Simulation summary

* Nb<sub>3</sub>TaC<sub>2</sub> [Pmc2<sub>1</sub>]: AM05 (remark: doubtful: it includes the strain energy of another functional's geometry) energy of mixing from Nb2C and Ta2C in the Pnma structure 6.155 meV/atom